PBE predicts that intermetallic Mg2Li3NiIn2 (space group P-4m2, #115) has a volume of 17.3 Å³/atom.
PBE0@PBE predicts that a sheet of BN (space group Fmm2) (5 layers) has an ionization potential of 6.87 eV.
PBE predicts that a (100)-oriented surface of CuTiGe (copper titanium germanide) (space group Cmcm, #63) (slab thickness = 5.6 Å) has a work function of 4.07 eV.
HSE06 gives a (110)-oriented surface of aluminium antimonide (space group F-43m, #216) (slab thickness = 15.2 Å) an electron affinity of 4.12 eV. Experiment gives the (110) surface of AlSb (F-43m) an electron affinity of 3.6 eV (single crystal, (110) face, 300 K).
PBEsol gives PdSeS (space group P21/c) a formation energy of -0.29 eV/atom.
PBEsol gives the (11-20) surface of ilmenite CdSnO3 (space group R-3) (8.2 Å film) a mean distance to the nearest neighbour of 2.066 Å, a distance between the film's outermost nuclei of 7.400 Å and a shortest distance between two atoms of 1.991 Å.
HSE06 gives a (100) film of LaZnSbO (about 8 Å thick (on the ordered crystal's own axes), with As for the outermost Sb) an ionization potential of 3.21 eV.
PBEsol predicts that a (11-20)-oriented surface of La2IrAgSb2 (lanthanum iridium silver antimonide) (space group R3m, #160) (slab thickness = 7.1 Å) has an ionization potential of 3.71 eV.